With ωB97M-V//ωB97X-D3(BJ), we obtain for the PF3⁺ + W dissociation channel of gaseous W(PF3)⁺ (remark: not checked against measurements; includes a large, rough spin-orbit shift; a ground state's spin is unsure) a ΔE of dissociation at 0 K of 5.49 eV.

With optB88-vdW//rev-vdW-DF2, we obtain for adsorbed Al(iPr-MeAMD)(CH3) on CoAl(110) with both Al and Co in the top layer (iPr-amd: N,N'-diisopropylacetamidinate) (remark: the same calculation in rev-vdW-DF2 missed its lab check; some starts fell apart, so it may be short-lived) a ΔEf [Al(s), CH4(g), NH3(g), H2(g) reference] of 3.95 eV.

With rev-vdW-DF2, we obtain for the loss of one H atom from adsorbed Si2H6 to the Mo(110) surface, leaving SiH3SiH2* and H*, at an oxygen precoverage of 10.7 atoms per nm² (lateral cell area: 1.12 nm²) (remark: this method missed its lab check on clean surfaces' barriers; the layer has a lower arrangement that the search missed; the barrier may be too low, as DFT didn't follow the whole path; any barrier to entering the layer is left out) a TS energy vs. gas-phase reactant of -0.62 eV.

With DFT-HSE06, we obtain for the As_Si–O_i center in α-quartz silica (P3221) (lowest-energy structure taken separately for each charge) (remark: the supercell may bias an open shell's anisotropy; not checked against measurements) a thermodynamic transition level ε(0/-1) relative to the valence band maximum at a hydrostatic volumetric strain of -1.5% of 2.808 eV, a thermodynamic transition level ε(0/-1) relative to the valence band maximum at a hydrostatic volumetric strain of +1.5% of 2.702 eV, a (0/-1) charge transition level above the VBM at -2% biaxial strain in the (001) plane of 3.019 eV, a (0/-1) charge transition level above the VBM at +2% biaxial strain in the (001) plane of 2.481 eV, an ε(0/-1) − E_VBM for the lowest-energy orientation under [100] uniaxial stress at -1% strain of 2.814 eV and an ε(0/-1) − E_VBM for the lowest-energy orientation under [100] uniaxial stress at +1% strain of 2.670 eV.

With transition-state theory on r2SCAN+rVV10, we obtain for the reaction RuO4 → RuO4* (between the inhibitors) at a full inhibitor layer of butanoic acid (bound by nPrCOOH → C4H7O2* + ½ H2; 6.1 per nm²), less one molecule per cell, on bare copper(111) (1.48 nm² supercell, gas pressure 10 Pa) (remark: not checked against measurements; from a constrained structure, not a true saddle; the adsorbed precursor is ionized, so this holds only at about one per cell; the inhibitors move aside, over an unknown barrier; the top may be a constrained point on the way into the layer; with estimated vibrations) a kB T² d ln k/dT for the reaction from the adsorbed state at 250 °C of 0.21 eV, a log10 of the first-order pre-exponential factor for reaction of the adsorbed species in s⁻¹ at 250 °C of 12.1 and a lg(k/s⁻¹) for the reaction starting from the adsorbed state, 250 °C of 10.0.

Calculations on the gas-phase dissociative ionization e⁻ + V(vinyl)Cl3 → VCl3 + C2H3⁺ + 2 e⁻ with PBE0-D3(BJ)//ωB97X-D3(BJ) (remark: not checked against measurements) yield a 0 K thermochemical limit for the reaction of 10.77 eV.

With rev-vdW-DF2, we obtain for Al(CH3)2Cp adsorbed on Al-terminated Al3Ta(110) (remark: this method missed its lab check on binding energies; some starts fell apart, so it may be short-lived) a harmonic Gibbs free energy of adsorption at 10 Pa and 200 °C of -0.02 eV, a harmonic Gibbs free energy of adsorption at 10 Pa and 300 °C of 0.29 eV and a harmonic Gibbs free energy of adsorption at 10 Pa and 400 °C of 0.59 eV.

Calculations on w-Al0.75Sc0.25N with 6.25% Zr and 2.08% compensating vacancies on the cation sublattice ((0001) monodomain film, in-plane biaxial strain +3%, a single quasi-random Al32Sc12Zr3N48 configuration) with r2SCAN+rVV10 yield an elastic stiffness coefficient C33, clamped-ion contribution of 337 GPa.